Computed values

clean (110) facet of W, full inhibitor layer of acetylacetone (enol) (bound by Hacac → C5H7O2* + ½ H2), in-plane cell area 1.48 nm², areal density of 2.7 molecules/nm² / r2SCAN+rVV10 (remark: this form may be reached only by further steps) / mean d_C-W at the adsorbate-surface interface: 2.34 Å / mean d_O-W at the adsorbate-surface interface: 2.16 Å / average Bader charge on each molecule's largest adsorbed fragment: -1.91 e / change in cell dipole moment relative to the uninhibited surface, positive with the positive end outward: 1.28 e Å